DFT results

Formula, Space group, System, Method, Np Mössbauer isomer shift with respect to NpAl2 [mm/s]
Sc3NpS6, P21/m, 237Np Mössbauer spectrum, r2SCAN, 24
Li2PbNpCl8, No. 2, 237Np Mössbauer spectrum, r2SCAN, -4
Rb4ScNp3S8, R-3m, 237Np Mössbauer spectrum, r2SCAN+rVV10, 21
KNpSnBr6, No. 163, 237Np Mössbauer spectrum, r2SCAN, 29